Computed values

At the Stillinger-Weber (force field) level, CdZn3Te4 (cadmium zinc telluride) (P-4m2) shows a volume of 29.7 Å³/atom.
According to PBEsol, KRhSe2 (P-3m1) (remark: without LO-TO splitting) has an ω_max(Γ) of 239 1/cm.
At the PBEsol level, Cu2CdGeS3Se (Cm) (remark: doubtful: the gap is so narrow that the bands may be inverted) shows a directionally averaged hole effective mass (harmonic mean) of 1.072 m₀.
At the LDA level, Co2Si (Fm-3m) (+2% biaxial strain in the (001) plane, other dimensions held) shows a magnetic moment per atom of 0.15 μB per atom.
At the BEEF-vdW level, CaLa2Ga3 intermetallic (P4/mmm) (remark: without LO-TO splitting) shows an ω_max(Γ) of 172 1/cm.
At the r2SCAN level, Zn2Sc3InO8 (zinc scandium indium oxide) (R-3m) shows a theoretical density of 4.993 g/cc, a nearest-neighbor distance averaged over all atoms of 2.050 Å, a unit-cell edge length a of 6.214 Å, a lattice parameter c of 15.17 Å and a mean Sc-site bond distance (CN = 6) of 2.115 Å.
According to rigid-ion Morse (force field), columbite-type tin(IV) oxide (biaxially strained by +2.4% in the (001) plane, cell otherwise fixed) has an E_strained − E_unstrained of 19.14 meV atom⁻¹ and a mean in-plane stress σ∥ (positive = tensile) of 10.15 GPa.
According to optPBE-vdW, AuZn2AlTe4 (gold zinc aluminum telluride) (I-42m) has a computed Eg^dir of 0.512 eV.
According to PBEsol, cubic ferrosoferric oxide (uniaxial strain ∥ [001]: +1.5%) (remark: doubtful; without LO-TO splitting) has an ω_max(Γ) of 623 1/cm. Measurements on unstrained Fe3O4 (inverse spinel, Fd-3m) find a highest zone-centre phonon of 668 cm⁻¹ (A1g Raman mode, Raman spectroscopy).
At the DD-RSH-CAM level, Cu2InGaS4 (I-4) (-0.75% uniaxial strain along [110]) shows a computed band gap Eg of 2.24 eV.
At the HSE06 level, InN (indium mononitride) (F-43m) (-1.6% (001) biaxial strain) shows a computed Eg^dir of 0.537 eV. Experiment gives unstrained InN (zincblende, F-43m) a band gap of 0.61 eV (direct).
At the r2SCAN level, HfZrCdAg intermetallic (P4mm) shows a formation enthalpy of -0.12 eV per atom.